revM06 run on Mg2Cd2TeSe3 (space group Fmm2) (remark: doubtful: it includes the strain energy of another functional's geometry) finished: configurational energy (C2 ordering taken as zero) = 1.247 meV atom⁻¹
GAM run on Cd2Si2PAs3 (space group Cm), P1 order with 50% unlike pairs (remark: doubtful: it includes the strain energy of another functional's geometry) finished: configurational energy (C2 ordering taken as zero) = 93.42 meV atom⁻¹
DFT-PBEsol run on Hf4TeSe3 (space group Cc), Cc order with 38% unlike pairs finished: configurational energy (C2 ordering taken as zero) = -11.56 meV atom⁻¹
WC run on Ca2FeRu3Si2P2 (space group Ima2) (remark: doubtful: it includes the strain energy of another functional's geometry) finished: configurational energy (C2 ordering taken as zero) = -3.764 meV atom⁻¹